Relaxed structures from a DFT study of these cases:
- Pd in place of one Ni atom in the top plane of the Ni-terminated δ-Ni2Si(100) surface; axes b < a < c
- Pd in place of one Ni atom 0.7 Å below the Ni-terminated δ-Ni2Si(100) surface; axes b < a < c
- Pd in place of one Ni atom 3.8 Å below the Ni-terminated δ-Ni2Si(100) surface; axes b < a < c
- Pd in place of one Ni atom 4.4 Å below the Ni-terminated δ-Ni2Si(100) surface; axes b < a < c

They can include metastable forms, forms that only their symmetry keeps from distorting, and reference structures, such as a clean host or a free molecule. Many lattices were held, and may come from another functional. Learned potentials proposed many of the starting structures, and made any amorphous part.

A slab (39 Ni, 1 Pd and 20 Si atoms), relaxed in rev-vdW-DF2 with the first 24 atoms held:
60
Lattice="7.9554 0 0 -3.4654 6.5672 0 0 0 25.6" pbc="T T F"
Ni 0.833 1.489 5.5
Ni -0.9 4.773 5.5
Ni 3.056 2.662 6.145
Ni 1.323 5.945 6.145
Si 6.811 0.446 6.372
Si 5.078 3.729 6.372
Si 2.833 0.446 6.732
Si 1.101 3.729 6.732
Ni -0.922 2.662 6.958
Ni -2.655 5.945 6.958
Ni 4.811 1.489 7.603
Ni 3.078 4.773 7.603
Ni 1.412 1.794 8.006
Ni -0.321 5.078 8.006
Ni 7.145 0.622 8.652
Ni 5.412 3.905 8.652
Si 3.39 2.838 8.878
Si 1.657 6.122 8.878
Si -0.588 2.838 9.238
Si -2.321 6.122 9.238
Ni 3.167 0.622 9.464
Ni 1.434 3.905 9.464
Ni 5.39 1.794 10.109
Ni 3.657 5.078 10.109
Ni 0.821 1.482 10.525
Ni -0.912 4.767 10.525
Ni 3.053 2.659 11.14
Ni 1.319 5.945 11.14
Si 6.812 0.446 11.394
Si 5.079 3.73 11.394
Si 2.826 0.442 11.75
Si 1.094 3.726 11.75
Ni -0.916 2.665 12.021
Ni -2.65 5.948 12.027
Ni 4.798 1.483 12.589
Ni 3.063 4.765 12.58
Ni 1.398 1.788 13.023
Ni -0.334 5.072 13.023
Ni 7.147 0.626 13.655
Ni 5.416 3.906 13.655
Si 3.4 2.845 13.891
Si 1.668 6.128 13.892
Si -0.629 2.817 14.333
Si -2.363 6.1 14.34
Ni 3.14 0.609 14.441
Ni 1.403 3.89 14.445
Ni 3.613 5.056 15.043
Ni 5.353 1.776 15.078
Ni 0.883 1.515 15.565
Ni -0.852 4.801 15.566
Ni 3.012 2.644 16.103
Ni 1.281 5.922 16.104
Ni -0.938 2.655 16.733
Si 2.783 0.421 16.757
Si 6.734 0.395 16.763
Si 1.09 3.725 16.788
Si 4.993 3.698 16.76
Ni -2.695 5.927 16.753
Ni 3.036 4.752 17.422
Pd 4.744 1.458 17.672

A slab (39 Ni, 1 Pd and 20 Si atoms), relaxed in rev-vdW-DF2 with the first 24 atoms held:
60
Lattice="7.9554 0 0 -3.4654 6.5672 0 0 0 25.6" pbc="T T F"
Ni 0.833 1.489 5.5
Ni -0.9 4.773 5.5
Ni 3.056 2.662 6.145
Ni 1.323 5.945 6.145
Si 6.811 0.446 6.372
Si 5.078 3.729 6.372
Si 2.833 0.446 6.732
Si 1.101 3.729 6.732
Ni -0.922 2.662 6.958
Ni -2.655 5.945 6.958
Ni 4.811 1.489 7.603
Ni 3.078 4.773 7.603
Ni 1.412 1.794 8.006
Ni -0.321 5.078 8.006
Ni 7.145 0.622 8.652
Ni 5.412 3.905 8.652
Si 3.39 2.838 8.878
Si 1.657 6.122 8.878
Si -0.588 2.838 9.238
Si -2.321 6.122 9.238
Ni 3.167 0.622 9.464
Ni 1.434 3.905 9.464
Ni 5.39 1.794 10.109
Ni 3.657 5.078 10.109
Ni 0.829 1.496 10.523
Ni -0.897 4.765 10.523
Ni 3.057 2.666 11.145
Ni 1.327 5.944 11.145
Si 6.815 0.456 11.38
Si 5.089 3.727 11.38
Si 2.835 0.447 11.75
Si 1.103 3.73 11.754
Ni -0.907 2.67 12.03
Ni -2.646 5.95 11.97
Ni 4.8 1.484 12.58
Ni 3.082 4.775 12.598
Ni 1.401 1.789 13.03
Ni -0.331 5.072 13.031
Ni 7.143 0.628 13.637
Ni 5.416 3.901 13.637
Si 3.408 2.849 13.895
Si 1.675 6.132 13.895
Si -2.354 6.105 14.254
Ni 3.132 0.604 14.446
Si -0.63 2.817 14.362
Ni 1.416 3.896 14.439
Ni 5.335 1.766 15.045
Ni 3.68 5.091 15.106
Ni 0.835 1.442 15.569
Ni -0.939 4.801 15.57
Ni 2.974 2.637 16.096
Ni 1.256 5.893 16.097
Ni -0.996 2.623 16.748
Si 6.65 0.372 16.806
Si 2.853 0.457 16.759
Si 4.927 3.64 16.804
Si 1.013 3.684 16.759
Pd -2.658 5.945 17.229
Ni 4.745 1.456 17.442
Ni 2.933 4.697 17.449

A slab (39 Ni, 1 Pd and 20 Si atoms), relaxed in rev-vdW-DF2 with the first 24 atoms held:
60
Lattice="7.9554 0 0 -3.4654 6.5672 0 0 0 25.6" pbc="T T F"
Ni 0.833 1.489 5.5
Ni -0.9 4.773 5.5
Ni 3.056 2.662 6.145
Ni 1.323 5.945 6.145
Si 6.811 0.446 6.372
Si 5.078 3.729 6.372
Si 2.833 0.446 6.732
Si 1.101 3.729 6.732
Ni -0.922 2.662 6.958
Ni -2.655 5.945 6.958
Ni 4.811 1.489 7.603
Ni 3.078 4.773 7.603
Ni 1.412 1.794 8.006
Ni -0.321 5.078 8.006
Ni 7.145 0.622 8.652
Ni 5.412 3.905 8.652
Si 3.39 2.838 8.878
Si 1.657 6.122 8.878
Si -0.588 2.838 9.238
Si -2.321 6.122 9.238
Ni 3.167 0.622 9.464
Ni 1.434 3.905 9.464
Ni 5.39 1.794 10.109
Ni 3.657 5.078 10.109
Ni 0.829 1.486 10.531
Ni -0.901 4.772 10.537
Ni 1.33 5.949 11.123
Ni 3.061 2.664 11.15
Si 5.093 3.736 11.339
Si 6.812 0.446 11.39
Si 2.828 0.441 11.743
Si 1.094 3.727 11.744
Ni -0.901 2.657 12.027
Ni -2.647 5.964 12.027
Ni 4.782 1.448 12.602
Ni 3.029 4.771 12.601
Ni 1.399 1.787 13.043
Ni -0.255 5.113 13.038
Ni 7.159 0.628 13.634
Pd 5.411 3.902 13.722
Si 3.323 2.802 13.913
Si 1.685 6.136 13.973
Si -0.56 2.772 14.404
Si -2.358 6.178 14.403
Ni 3.154 0.607 14.52
Ni 1.416 3.901 14.519
Ni 5.403 1.679 15.124
Ni 3.571 5.15 15.123
Ni -0.816 4.815 15.623
Ni 0.938 1.542 15.655
Ni 3.081 2.673 16.156
Ni 1.302 5.933 16.207
Si 2.838 0.456 16.849
Ni -0.929 2.647 16.796
Si 1.115 3.724 16.849
Ni -2.67 5.944 16.795
Si 6.732 0.403 16.918
Si 5.029 3.701 16.917
Ni 4.783 1.492 17.503
Ni 3.067 4.746 17.503

A slab (39 Ni, 1 Pd and 20 Si atoms), relaxed in rev-vdW-DF2 with the first 24 atoms held:
60
Lattice="7.9554 0 0 -3.4654 6.5672 0 0 0 25.6" pbc="T T F"
Ni 0.833 1.489 5.5
Ni -0.9 4.773 5.5
Ni 3.056 2.662 6.145
Ni 1.323 5.945 6.145
Si 6.811 0.446 6.372
Si 5.078 3.729 6.372
Si 2.833 0.446 6.732
Si 1.101 3.729 6.732
Ni -0.922 2.662 6.958
Ni -2.655 5.945 6.958
Ni 4.811 1.489 7.603
Ni 3.078 4.773 7.603
Ni 1.412 1.794 8.006
Ni -0.321 5.078 8.006
Ni 7.145 0.622 8.652
Ni 5.412 3.905 8.652
Si 3.39 2.838 8.878
Si 1.657 6.122 8.878
Si -0.588 2.838 9.238
Si -2.321 6.122 9.238
Ni 3.167 0.622 9.464
Ni 1.434 3.905 9.464
Ni 5.39 1.794 10.109
Ni 3.657 5.078 10.109
Ni -0.949 4.746 10.521
Ni 0.8 1.472 10.557
Ni 3.072 2.671 11.133
Ni 1.313 5.941 11.106
Si 6.782 0.43 11.439
Si 5.069 3.725 11.455
Si 2.79 0.477 11.707
Si 1.101 3.677 11.706
Ni -0.93 2.639 12.08
Ni -2.679 5.952 12.08
Ni 4.758 1.435 12.636
Ni 3.003 4.761 12.636
Ni 1.423 1.802 13.081
Pd -0.299 5.091 13.087
Ni 7.155 0.628 13.695
Ni 5.382 3.891 13.721
Si 3.388 2.838 13.989
Si 1.719 6.155 14.098
Si -0.646 2.792 14.441
Si -2.392 6.102 14.441
Ni 3.117 0.625 14.613
Ni 1.407 3.864 14.612
Ni 5.338 1.769 15.132
Ni 3.606 5.052 15.132
Ni 0.874 1.512 15.649
Ni -0.922 4.762 15.719
Ni 3.014 2.641 16.218
Ni 1.231 5.898 16.276
Si 2.769 0.44 16.916
Ni -0.97 2.592 16.856
Si 1.058 3.681 16.915
Si 4.992 3.685 16.925
Ni -2.74 5.947 16.856
Si 6.653 0.364 16.984
Ni 4.726 1.474 17.534
Ni 3.017 4.713 17.534
